Calculated properties

compound; symmetry; method; polycrystalline shear wave velocity [km s⁻¹]; elastic Debye temperature θ_D [K]
TaV₃O₁₀; P1; DFT (PBEsol); 3.465; 520.6